DFT results

r²SCAN predicts that an interface-adjacent O vacancy in the Al₂O₃/In₀.₅Ga₀.₅As(001) heterostructure with a cation-terminated In₀.₅Ga₀.₅As surface (2.0 Å into the amorphous Al2O3 from interface 1, the upper cation-terminated (001) face of In0.5Ga0.5As against Al2O3, total charge 0, reaction: the O vacancy + H2 → 2 H on its cations) (remark: one path at one site in one model; not checked against measurements) has an energy of the initial state relative to the neutral site alone and H2 in the gas of 0.00 eV, an energy of the transition state relative to the neutral site alone and H2 in the gas of 0.66 eV and an energy of the final state relative to the neutral site alone and H2 in the gas of -1.13 eV.

HISS gives a regular Hf-O bond near the interface of monoclinic HfO₂(001) on amorphous SiO₂ (0.1 Å into the monoclinic HfO2 from interface 2, total charge 0, reaction: among the atoms of Hf-O + H2, a step that breaks Si-O and H-H and forms Si-H, Si-O and O-H) (remark: one path at one site in one model; not checked against measurements) an energy of the initial state relative to the neutral site alone and H2 in the gas of 0.03 eV and an energy of the final state relative to the neutral site alone and H2 in the gas of 1.36 eV.

r2SCAN+rVV10 predicts that O-vacancy defect near the interface between HfSiO₄ and Si(001) (0.4 Å into the amorphous HfSiO4 from interface 1, the upper (001) face of Si against HfSiO4, total charge 0, reaction: the O vacancy + H2 → 2 H on its cations) (remark: one path at one site in one model; not checked against measurements) has an energy of the initial state relative to the neutral site alone and H2 in the gas of 0.37 eV, an energy of the transition state relative to the neutral site alone and H2 in the gas of 1.12 eV and an energy of the final state relative to the neutral site alone and H2 in the gas of 0.15 eV.

r²SCAN gives an O vacancy near the interface of amorphous SiO2 on β-Ga2O3(-201) (0.4 Å into the amorphous SiO2 from interface 1, total charge 0, reaction: the O vacancy + H2 → 2 H on its cations) (remark: one path at one site in one model; not checked against measurements) an energy of the initial state relative to the neutral site alone and H2 in the gas of 0.33 eV, an energy of the transition state relative to the neutral site alone and H2 in the gas of 0.76 eV and an energy of the final state relative to the neutral site alone and H2 in the gas of -2.21 eV.